With r2SCAN+D4, we obtain for orthorhombic BiCuSeCl₂ [Cmcm, No. 63] a frequency of the highest optical mode at q = 0 neglecting LO–TO splitting of 276 cm^-1.
Calculations on cubic NaMgSb [F4̄3m, No. 216] with HSE06 hybrid DFT yield a calculated direct band gap of 1.78 eV.
With HSE06 hybrid DFT, we obtain for tetragonal Th₂COF₂ [P4̄m2, No. 115] a calculated direct band gap of 2.80 eV, a calculated density of 9.04 g cm⁻³ and an E_hull (compound itself excluded from the hull) of -9 meV/atom.
With BEEF-vdW, we obtain for rhombohedral PbUO₄ [R3̄m, No. 166] a net spin moment of 0.00 μB per atom.
Calculations on tetragonal Li₅H [I4/mmm, No. 139] with r2SCAN meta-GGA yield a heat of formation of -0.09 eV/atom.
Calculations on rhombohedral Ba₄ZrO₆ [R3̄c, No. 167] with HSE06 hybrid DFT yield a calculated energy gap of 4.58 eV.
With r2SCAN meta-GGA, we obtain for Al(N3)Cl2 [C2/m] an electronic contribution to the dielectric constant of 2.82.
With r2SCAN meta-GGA, we obtain for IO2F [Cc] a calculated energy gap of 3.30 eV.